Calculated properties

gas-phase reaction TiCl3(iPr-amd) → TiCl3 + iPr-amd, iPr-amd: N,N'-diisopropylacetamidinato / PBE0-D3(BJ) / r_min(Ti–N), leaving ligand, reactant: 2.024 Å / r_max(Ti–N), leaving ligand, reactant: 2.066 Å / cumulative Wiberg-Mayer bond order of the leaving ligand to the remaining fragment: 1.20 / total Bader charge of the departing ligand in the reactant complex: -0.41 e / electronic dissociation energy with fragments kept at their geometries in the reactant: 444 kJ mol⁻¹
initially clean Si(100)-p(2×2) buckled-dimer surface with Cl at a coverage of 10.2 × 10¹⁴ cm⁻², one impact of a neutral 25 eV Ar atom, incident along the normal, aimed at a point 0.1 Å from the highest atom, which is Cl, on a line that passes 0.10 Å from Cl 1.0 Å above the top and 1.68 Å from Si at the top, slab at 0 K, at the moment of the greatest force on the projectile / RPBE on r2SCAN geometries (remark: not checked against measurements; one trajectory, not a mean) / PE vs. resting slab + distant projectile: 12.65 eV
near-interfacial V_O in an amorphous Al2O3/In3GaZn2O8 bilayer, both layers amorphous, mixed Al/In coordination (2 Al, 1 In), 2.0 Å inside a-Al2O3 from interface 1 / hybrid DFT (HSE06) (remark: one site in one model; a nearby site is lower; a lower state of another sort isn't counted; includes a wider rearrangement of the stack; not converged with the cell's size; a lower structure may be missing; this method missed its lab check) / effective correlation energy U for defect charge q = +1: -1.05 eV
gaseous Nb(OH)4, name: tetrahydroxoniobium / ωB97M-V//ωB97X-D3(BJ) (remark: not checked against measurements) / IE_v: 7.03 eV / adiabatic ionisation energy: 5.80 eV / EA (adiabatic): 0.47 eV / vertical photodetachment energy of the anion: 1.32 eV
amorphous W4N with one W atom replaced by Ti, unweighted average over sites / RPBE on r2SCAN geometries (remark: not checked against measurements; a learned potential made the glass; other atoms move most in some hops; only 2 sites gave a value; sites were chosen for an easy hop of the host's atom) / ΔQ relative to W self-diffusion (ΔEm − Eb, vacancy mechanism, Eb > 0 for attraction): -0.78 eV
non-crystalline In–Ga–Zn oxide with [In]:[Ga]:[Zn] = 2:3:1, Ga atom (with a share of the trapped electrons; neighbours O at 1.84, 1.87 and 2.29 Å; nearest metal Ga at 2.48 Å; 1.45 Å from the defect) at an O vacancy (charge 0; the missing O was bonded to 1 In and 2 Ga; nearest metals Ga at 1.4 Å, Ga at 1.7 Å, In at 2.3 Å, Ga at 3.5 Å and Zn at 3.6 Å) / LAK on r2SCAN geometries (remark: such values missed their lab check; a learned potential made the glass) / C_Q(⁷¹Ga): 40.8 MHz / EFG asymmetry parameter η: 0.45
clean NiSi(010) surface (indexed in Pnma with b as the shortest axis), surface Si atom (bonded to 4 Ni and Si, and to C of the adsorbate; 0.1 Å above the adsorbate-free surface's top heavy atom) beside intact adsorbed CF2, adsorbed at a surface density of 0.89 × 10¹⁴ per cm² / r2SCAN on r2SCAN+rVV10 geometries (remark: the thin slab distorts; the surface is metastable, as it has a lower form; at best metastable, as a reacted form is lower; a bond of the surface opens) / atoms-in-molecules (AIM) charge on Si in the ground state: 0.87 e / Q_Bader of Si (final state, incl. core-hole charge): -0.07 e
face-centered cubic Ir, substitutional Fe atom / RPBE / site-projected magnetic moment at the solute, μ_solute: 2.8 Bohr magnetons / ΔM_tot (defective minus pristine cell): 2.9 Bohr magnetons
bare Re(0001), recoil ejection of Re from the surface, kick along the outward normal to the Re atom, which has 9 Re-Re bonds to the surface and is outermost, 0.79 nm² cell at 0 K, one trajectory after a recoil of 11.34 eV / r2SCAN molecular dynamics / ΔE_pot(t = 167.72 fs): 9.85 eV / ΔE_pot(t = 215.72 fs): 10.05 eV / ΔE_pot(t = 275.72 fs): 10.42 eV
non-crystalline In–Ga–Zn oxide with [In]:[Ga]:[Zn] = 5:1:6, Zn atom (bonded to 3 O; to 4 O without the defect; 1.88 Å from the defect) at an O vacancy (charge 0; the missing O was bonded to 1 In and 3 Zn; nearest metals In at 1.5 Å, Zn at 1.8 Å, Zn at 1.9 Å, Zn at 2.6 Å and Zn at 3.0 Å) / DFT (r2SCAN) (remark: such values missed their lab check; a learned potential made the glass; the sign means little, as η is near 1) / C_Q(⁶⁷Zn): -22.3 MHz / EFG asymmetry parameter η: 0.97
cleavage of the Ge–Ge bond in GeH(GeH3)(OH)-GeH3 (Ge cluster model) by HF in aqueous solution, 3 additional explicit water molecules, 1 M etchant, direct pathway without adduct formation / LC-ωPBE-D3(BJ)/SMD//B3LYP-D4 (remark: this method missed its lab check) / ΔG(separated reactants → reactant complex) at 25 °C: 16.8 kJ mol⁻¹ / activation free energy with respect to the isolated reactants at 25 °C (Ge–Ge scission with Ge–F formation and 2 H transfers): 148.9 kJ mol⁻¹ / product-complex free energy at 25 °C, referenced to the free reactants: 7.0 kJ mol⁻¹
gas-phase reaction Ti(C5Me5)(OMe)3 + H2O → Ti(C5Me5)(OH)(OMe)2 + MeOH / transition-state theory on ωB97M-V//PBE0-D3(BJ) (remark: not checked against measurements; the barrier from the reactants' complex may be much higher) / log10 of the pseudo-first-order rate constant in s⁻¹ at 100 Pa of co-reactant and 200 °C: -0.9 / log10 of the pseudo-first-order rate constant in s⁻¹ at 100 Pa of co-reactant and 300 °C: -0.4 / log10 of the pseudo-first-order rate constant in s⁻¹ at 100 Pa of co-reactant and 400 °C: -0.1